Calculated properties

According to HSE06 on r²SCAN geometries, heavily doped InGaZnO<sub>4</sub> (R3m) in which 1.4×10²¹ zirconium atoms per cm³ replace 11.1% of the zinc atoms (crystal with Ga and Zn in separate layers, periodic array of neutral dopants, at the undoped r2SCAN lattice, no spin-orbit coupling) (remark: not checked against measurements) has a mean energy of the Zr d level in the conduction band (above the valence band edge) of 6.23 eV, a bottom of the Zr d level in the conduction band (above the valence band edge) of 6.17 eV, a top of the Zr d level in the conduction band (above the valence band edge) of 6.37 eV, a filling of the Zr d level in the conduction band of 0.0 % and a share on Zr of the Zr d level in the conduction band of 65 %. According to r²SCAN+rVV10, the etch step *PtF5 + *F → PtF6(g) (the Pt is an adatom, and takes F from the terrace) on Pt(111) at a terrace loading of 8.4 F/nm² (1.07 nm² cell) (remark: not checked against measurements; its electronic state is in doubt; the open-shell product is less sure) has a desorption energy of the gaseous product of 2.75 eV. According to PBEsol on rescaled r²SCAN geometries, a free-standing 1.02 nm thick (100) film of Al3Sc in Pm-3m (5 atomic layers, both faces Al-terminated, with 6 H atoms/nm² adsorbed in an ordered layer on the top face) has a density of states at the Fermi level (per atom of the conductor) of 0.481 states/(eV atom). According to PBE0-D3(BJ)//ωB97X-D3(BJ), the gas-phase dissociative ionization e⁻ + Cu(acac)2 → Cu(acac) + acac⁺ (rearranged) + 2 e⁻ (acac: acetylacetonato) (remark: not checked against measurements) has a thermochemical threshold energy at 0 K of 11.54 eV. At the HSE06 on r²SCAN geometries level, an O atom (bonded to 3 In and 1 Zn; to 3 In and 2 Zn without the defect; 3.13 Å from the defect) at an O vacancy (charge +2; the missing O was bonded to 4 In; nearest metals In at 2.1 Å, In at 2.3 Å, In at 2.6 Å, In at 2.7 Å and Zn at 3.0 Å) in non-crystalline In-Zn oxide of metal composition In:Zn = 1:1 (remark: such values missed their lab check; a learned potential made the glass; includes a lasting rearrangement of the glass) shows a quadrupole coupling C_Q of ¹⁷O of 3.02 MHz. At the optB88-vdW on rev-vdW-DF2 geometries level, an ordered monolayer of the carboxylic acid C9H18O2 (R-COOH → RCOO* + ½ H2, R = octyl) on bare Ag(111) (remark: not checked against measurements; a small difference, which magnifies errors) shows a reaction energy per added molecule (on going from 3.97 to 4.63 per nm², negative if favourable) of -1.1 eV and a reaction energy per added molecule (on going from 4.63 to 5.56 per nm², negative if favourable) of -1.7 eV. At the r²SCAN-D4//ωB97X-D3(BJ) level, the Cl⁻ + ZrCl(NH<sub>2</sub>)<sub>2</sub>⁺ ion-pair channel of gas-phase ZrCl<sub>2</sub>(NH<sub>2</sub>)<sub>2</sub> under electron impact (remark: not checked against measurements) shows a thermochemical threshold energy at 0 K of 7.93 eV. At the r²SCAN-D4//ωB97X-D3(BJ) level, the gas-phase reaction RuCp2 + Si(OH)3(Si(OH)3) → Ru(Si(OH)3)Cp + Si(OH)3(cyclo[CHCHCHCHCH]) (second reactant: a molecular model of an oxygen vacancy, which is an Si-Si bond; surface modeled: silica) (remark: not checked against measurements; the new group bends back onto the metal, which a surface may not allow) shows a reaction enthalpy at 298 K of 273.1 kJ/mol. At the RPBE//r²SCAN+rVV10 level, the reaction In* + F* + Al(CH3)3(g) → In(CH3)* + AlF(CH3)2(g) at a top In atom (originally bonded to 3 O and 3 F) on fluorinated bixbyite In<sub>2</sub>O<sub>3</sub>(111), F areal density 3.4 × 10¹⁴ cm⁻² (1.78 nm² cell) (remark: not checked against measurements; a state may be metastable) shows a reaction energy of the ligand's uptake of -0.03 eV. At the r²SCAN on HSE06 geometries level, C on O's site next to interstitial H in HfZrO4 in Pc (polar orthorhombic phase, Hf and Zr in alternate (001) planes, charge 0, spin 1/2, on the O site with 2 Hf and 1 Zr at a mean 2.11 Å, about C1 symmetry, nucleus: O with 2 Hf at 2.05 to 2.16 Å and 1 Zr at 2.15 Å, 2.83 Å from the atom with the most spin) (remark: this charge is never the stable one; in a test radical the isotropic part was over 25% off the all-electron value) shows an isotropic ¹⁷O hyperfine coupling a of -6.43 MHz and an axial ¹⁷O hyperfine coupling b (A∥ = a + 2b) of -3.51 MHz. According to TASK, CaPd<sub>5</sub> in P6/mmm (remark: not checked against measurements) has a Fermi surface area summed over both spins of 31.1 Å⁻², a mean Fermi velocity of 5.13 ×10⁵ m/s and a density of states at the Fermi level of 0.826 states/(eV atom). At the DFT (PBEsol) level, the band of the Si-C stretch of CH3 bonded to Si (mixed with the wag of SiH2 bonded to C and Ge; one mode per cell) at the reacting site after the step SiH3CH3(g) → SiH2CH3* + H* (at neighbouring atoms of two dimers in one row (bare Ge and bare Ge)) on bare Si(001) slab with the (2×1) reconstruction (2.4 nm² cell) (remark: not checked against measurements; the product may have lower forms; rough, from few k-points) shows an infrared intensity (per cell, summed over both in-plane directions) of 58 km/mol. At the r²SCAN+rVV10 level, the reaction [C6H8]H* + RuO4 → [C6H8]ORuO2(OH)* at a full inhibitor layer of 1-hexyne (bound by BuCCH → C6H9* + ½ H2; 6.1 per nm²) on bare Cu(111) surface (1.48 nm² cell) (remark: not checked against measurements; an unconfirmed saddle) shows a transition-state energy (relative to the separated reactants) of 0.23 eV. At the r²SCAN+rVV10 level, one Sc atom on free-standing monolayer 1H-WSe2 with one Se vacancy in the upper face (where it lands from below) shows a Bader charge of Sc of 1.36 e, a Hirshfeld moment of Sc of 0.81 μB, a net spin moment of 1 μB, a shortest Sc-Se distance of 2.51 Å and a shortest Sc-W distance of 3.29 Å. According to r²SCAN+rVV10, the band of the O-H stretch of OH bonded to Hf (one mode per cell) at the reacting site after the step Hf-O-H* + HfCl4 → Hf-O-HfCl3* + HCl (earlier: HfCl4 binds at O-H and loses Cl as HCl, then H2O replaces the grafted group's Cl with OH, releasing HCl (three times)) on hydroxylated (101) face of α-cristobalite SiO<sub>2</sub> with 4.9 OH nm⁻² present as single silanols (1.6 nm² cell) (remark: such values missed their lab check in r2SCAN+rVV10; the product may have lower forms) has a harmonic wavenumber of 3860 cm-1, an anharmonic wavenumber (Morse estimate) of 3675 cm-1 and a harmonic wavenumber with D in place of H of 2813 cm-1. At the transition-state theory on PBE0-D3(BJ) with Lindemann falloff level, the gas-phase reaction Mo((CH3)3CN)2Cl2 → Mo((CH3)3CN)(NH)Cl2 + CH3C(CH2)CH3 (remark: the same calculation in ωB97M-V missed its lab check on main-group rates) shows a log10 of the rate constant in s⁻¹ (300 °C, in 100 Pa of N2) of -7.5.